Simulation summary

Calculations on one impact of a neutral 50 eV Ar atom on Mo(110) without adsorbates (impact along the surface normal, aimed at 0.1 Å from the centre of the broadest gap between the top-lying atoms, b = 1.56 Å and b = 1.72 Å relative to two top Mo atoms, slab at 0 K) with r²SCAN molecular dynamics (remark: one trajectory, not a mean) yield a final Ek(remaining atoms) at t = 550 fs of 9.68 eV, a potential-energy increase ΔEp in the final frame, at 550 fs of 16.02 eV and an E_diss (damping into the surrounding solid, end of the 550 fs run) of 21.69 eV.
With r²SCAN molecular dynamics, we obtain for one impact of a neutral 5 eV F atom on isolated graphene monolayer (incident along the normal, aimed at a point 0.1 Å from the highest C atom, on a line that passes 0.10 Å from C at the top and 1.36 Å from C at the top, slab at 0 K) (remark: the total energy wasn't well conserved; an atom too slow to escape was removed all the same; one trajectory, not a mean) a final Ek(remaining atoms) at t = 126 fs of 2.24 eV, a potential-energy increase ΔEp in the final frame, at 126 fs of 2.84 eV and an E_diss (damping into the surrounding solid, end of the 126 fs run) of 0.25 eV.
With r²SCAN molecular dynamics, we obtain for one impact of a neutral 25 eV Xe atom on Si(100)-(2×1):Br with one Br per dimer Si atom (vertical incidence, aimed 0.1 Å from the highest Si, line passing 0.77 Å from an Br at z = +2.1 Å and 0.10 Å from an Si at z = 0 (z up from the top), slab 0 K) (remark: one trajectory, not a mean) a final Ek(remaining atoms) at t = 699 fs of 3.58 eV, a potential-energy increase ΔEp in the final frame, at 699 fs of 9.78 eV and an E_diss (damping into the surrounding solid, end of the 699 fs run) of 9.87 eV.
Calculations on one impact of a neutral 25 eV Ar atom on 1L-WSe2 (incident along the normal, aimed at a point 0.1 Å from the highest W atom, on a line that passes 1.84 Å from Se at the top and 1.87 Å from Se at the top, slab at 0 K) with r²SCAN molecular dynamics (remark: one trajectory, not a mean) yield a final Ek(remaining atoms) at t = 313 fs of 5.60 eV, a potential-energy increase ΔEp in the final frame, at 313 fs of 12.67 eV and an E_diss (damping into the surrounding solid, end of the 313 fs run) of 0.84 eV.